First-principles data

We ran DFT (PBEsol) on Nb2FeIr3 [Cmmm] (remark: without LO-TO splitting) and found that its top zone-centre optical mode is 238 1/cm.

We ran DFT (r2SCAN) on PbN₃Br [P2₁/m, no. 11] and found that its energy at which optical absorption first reaches 10 per micrometre is 3.390 eV, its R(589 nm) is 19.72 %, its RI at 589 nm is 2.598, its imaginary part of the refractive index at 589 nm is 0.000, its RI at 193 nm is 1.572 and its imaginary part of the refractive index at 193 nm is 1.740.

We ran DFT (r2SCAN) on TiPd₃Au₂ [Cmmm, no. 65] and found that its atomic volume is 15.7 Å³ per atom.

We ran r²SCAN+D3(BJ) on C₁₀H₄N₂S₂ [P-1, no. 2] (at 4 GPa) and found that its electron effective mass m* is 1.59 m₀.

We ran TASK on half-Heusler TiPtGe and found that its electron effective mass m* is 0.58 m₀.

When IrGa4Al [I4/mcm] (-2.4% biaxial strain in the (001) plane) is calculated with r²SCAN+rVV10, the atomic volume is 15.9 Å³ per atom.

We ran DFT (PBEsol) on CsFe₂Bi₂ [I4/mmm, no. 139] and found that its atomic volume is 25.2 Å³ per atom.

We ran r²SCAN+rVV10 on C₃H₆CrN₂O₆ [P2₁/m, no. 11] (-2.25% biaxial strain parallel to (001), zero out-of-plane strain) (remark: doubtful) and found that its hole conductivity effective mass (directional harmonic mean) is 4.565 m₀.

We ran EV93 on CsMg₃CdP₃ [Pmm2, no. 25] and found that its electron effective mass m* is 0.40 m₀.

We ran DFT (PBEsol) on In₂B₂PAs₃ [Cm, no. 8] (+0.75% biaxial strain parallel to (010)) and found that its atomic volume is 19.5 Å³ per atom.

We ran PET-OMat-S (machine-learned potential) on Ag8Cu [C2/m] (+3% biaxial strain in the (100) plane) and found that its elastic strain energy is 11.49 meV per atom and its average of the two in-plane principal stresses (tension taken as positive) is 3.398 GPa.

We ran PBEsol+DMFT on PdAgBr₆ [C2/m, no. 12] (+1.5% biaxial strain parallel to (001), zero out-of-plane strain) and found that its largest screened d-shell local moment in the paramagnetic phase is 0.022 μB, its largest instantaneous d-shell magnetic moment is 0.992 μB and its quasiparticle mass renormalization is 1.003.

When InGa₆N₄As₃ [R3m, no. 160] (-0.5% biaxial strain parallel to (0001)) is calculated with hybrid DFT (HSE06), the density of electronic states g(E) within roughly 0.4 eV on either side of the Fermi level is 0.073 states/eV per atom, the elastic strain energy is 0.578 meV per atom and the average of the two in-plane principal stresses (tension taken as positive) is -1.110 GPa.

We ran PBEsol+D3 on MgCdSe2 [P3m1] and found that its computed minimum direct energy gap is 1.559 eV.

We ran DFT (r2SCAN) on CaAuGa₆ [P4/mmm, no. 123] (-1.5% biaxial strain parallel to (001)) and found that its computed bandgap is 0.00 eV.

When CaCu5-type lanthanum pentanickel [P6/mmm, no. 191] is calculated with DFT (PBEsol), the density of electronic states g(E) within roughly 0.2 eV on either side of the Fermi level is 1.065 states/eV per atom, the spin polarization near E_F is -21.47 % and the maximum spin magnetic moment on a single atom is 0.306 μB.

When YbRuIn₂ [Cmcm, no. 63] is calculated with rMS-RPBEl, the density of electronic states g(E) within roughly 0.2 eV on either side of the Fermi level is 0.372 states/eV per atom.

When Ta2MnPd9 [I4/mmm] (+1.2% uniaxial strain along [100]) is calculated with hybrid DFT (HSE06) (remark: not the ground state), the total magnetic moment per atom is 0.43 μB/atom.

When ordered Sr₀.₅Ca₀.₅Sn₀.₅Ge₀.₅Se₂ [P-1, no. 2] is calculated with hybrid DFT (HSE06), the heat of formation is -1.19 eV/atom.

When In4Al3NAs6 [R3m] is calculated with PET-OMat-S (machine-learned potential), the atomic volume is 24.9 Å³ per atom.

We ran DFT (r2SCAN) on ZrV₃Co₄Ge₄ [Pm, no. 6] and found that its heat of formation is -0.33 eV/atom.

When FeCo₂Ni₉ [P4/mmm, no. 123] (at 4 GPa) is calculated with AM05, the density of electronic states g(E) within roughly 0.4 eV on either side of the Fermi level is 1.267 states/eV per atom, the spin polarization near E_F is -69.24 % and the maximum spin magnetic moment on a single atom is 2.752 μB.

We ran DD-RSH-CAM on CrAlF6 [P4/mmm] (spins parallel) and found that its computed bandgap is 11.38 eV.

We ran DFT (r2SCAN) on HfBi₂Sb [Cmc2₁, no. 36] and found that its atomic volume is 26.8 Å³ per atom.

When Cs₂YScO₄ [P-3m1, no. 164] is calculated with DFT (LDA) (remark: doubtful: it includes the strain energy of another functional's geometry), the heat of formation is -2.94 eV/atom.

We ran DFT (PBEsol) on LuOH [F-43m, no. 216] and found that its frequency of the lowest Γ-point optical mode (negative values denote imaginary frequencies) is 339.9 1/cm, its mean electronic dielectric constant ε_∞ is 5.144, its isotropically averaged refractive index n(λ → ∞) is 2.268 and its signed birefringence (n_ε − n_ω) is 0.000.

We ran DFT (PBEsol) on Pt₇Ge₂Si₂ [P3m1, no. 156] (constrained to the Ir₇Ge₂Si₂ lattice) and found that its computed bandgap is 0.00 eV.

When LiMgLa₂Ru₂Si₄ [C222, no. 21] is calculated with PBEsol+DMFT, the largest screened d-shell local moment in the paramagnetic phase is 0.178 μB, the largest instantaneous d-shell magnetic moment is 1.478 μB and the quasiparticle mass renormalization is 1.108.

When Ir₂RhCu₂₁ [P2/m, no. 10] is calculated with PET-OMat-S (machine-learned potential) (remark: without LO-TO splitting), the top zone-centre optical mode is 247 1/cm.

We ran DFT (PBEsol) on In6Al3GaP10 [Pm] and found that its atomic volume is 23.3 Å³ per atom.

We ran PET-OMat-S (machine-learned potential) on Rh₆AgAuZn₄ [I4/mmm, no. 139] (remark: without LO-TO splitting) and found that its top zone-centre optical mode is 240 1/cm.

When Li2RaTiSe4 [I-42m] is calculated with PET-MAD-S 1.6 (machine-learned potential), the atomic volume is 27.7 Å³ per atom.